Computed values

When Rb2KGaAs2 (No. 72) is calculated with r2SCAN+rVV10, the hole mass (along c) is 0.91 m_e, the hole mass (along a) is 1.1 m_e and the hole mass (along b) is 5.8 m_e.